Within HSE06 on r2SCAN geometries, an O atom (neighbours Zn at 1.86 Å (which has 4 O), In at 2.17 Å (6 O), Ga at 2.21 Å (5 O), In at 2.21 Å (5 O); 2.59 Å from the defect) at an O vacancy (charge +1; the missing O was bonded to 2 In and 2 Zn; nearest metals In at 1.8 Å, In at 2.1 Å, Zn at 2.2 Å, Zn at 2.3 Å and Ga at 3.4 Å) in a-InGaZnO<sub>4</sub> at a low density of 5.24 g/cm³ (remark: a learned potential made the glass; this form is never the stable one in HSE06) is found to have a local s spin magnetization inside the PAW sphere of 0.004 electrons and a p-electron spin moment of the atom within its PAW sphere of 0.039 electrons.